DFT results

V4Mn5Zn (P4/mmm)
functional: r2SCAN
minimum V–Mn interatomic distance: 2.55 angstrom
minimum Mn–Zn interatomic distance: 2.63 angstrom

Ca2CI (P2/m)
functional: r²SCAN+rVV10
nearest-neighbour C–C distance: 1.32 angstrom
minimum Ca–C interatomic distance: 2.37 angstrom
minimum Ca–I interatomic distance: 3.20 angstrom

C10H9AuBrNS (P-1)
functional: r²SCAN+rVV10
minimum H–C interatomic distance: 1.08 angstrom
nearest-neighbour C–C distance: 1.33 angstrom
minimum N–C interatomic distance: 1.34 angstrom
minimum C–S interatomic distance: 1.71 angstrom
minimum Au–C interatomic distance: 1.97 angstrom
minimum Au–Br interatomic distance: 2.42 angstrom

RhPd5Sn2 (Pbam)
functional: r2SCAN
minimum Rh–Sn interatomic distance: 2.77 angstrom
nearest-neighbour Pd–Pd distance: 2.80 angstrom

Ba6Sb2PCl3 (C2/m)
functional: r²SCAN+rVV10
minimum Ba–P interatomic distance: 3.18 angstrom
minimum Ba–Cl interatomic distance: 3.34 angstrom
minimum Ba–Sb interatomic distance: 3.38 angstrom

Sr3Ni4In2 (C2/m)
functional: r2SCAN
minimum Ni–In interatomic distance: 2.56 angstrom
nearest-neighbour Ni–Ni distance: 2.58 angstrom
minimum Sr–Ni interatomic distance: 2.97 angstrom

La4B4ICl4 (C2/m)
functional: r²SCAN+rVV10
nearest-neighbour B–B distance: 1.59 angstrom
minimum La–B interatomic distance: 2.66 angstrom
minimum La–Cl interatomic distance: 2.93 angstrom
minimum La–I interatomic distance: 3.49 angstrom

GdCrBr6 (C2)
functional: r²SCAN+U+rVV10
minimum Cr–Br interatomic distance: 2.52 angstrom
minimum Gd–Br interatomic distance: 2.81 angstrom

La4Co2Ni5 (P2/m)
functional: r2SCAN
nearest-neighbour Co–Co distance: 2.21 angstrom
minimum Co–Ni interatomic distance: 2.43 angstrom
nearest-neighbour Ni–Ni distance: 2.46 angstrom
minimum La–Ni interatomic distance: 2.81 angstrom

YZrAu4Zn2 (P4/mmm)
functional: r2SCAN
minimum Au–Zn interatomic distance: 2.83 angstrom
minimum Zr–Au interatomic distance: 2.83 angstrom
minimum Y–Au interatomic distance: 2.95 angstrom

CrCoAs (P-62m)
functional: r2SCAN
minimum Co–As interatomic distance: 2.35 angstrom
minimum Cr–As interatomic distance: 2.53 angstrom

C6H8MnO4S2 (P21212)
functional: r²SCAN+rVV10
minimum H–C interatomic distance: 1.09 angstrom
minimum C–O interatomic distance: 1.25 angstrom
minimum C–S interatomic distance: 1.80 angstrom
minimum Mn–O interatomic distance: 2.10 angstrom